- CaCdCu4O6 [Pmm2], +3% biaxial strain in the (100) plane: PET-OMAD-S (machine-learned potential) energy difference ΔE with respect to the unstrained lattice 6.166 meV/atom, ⟨σ∥⟩ (tension positive) 2.639 GPa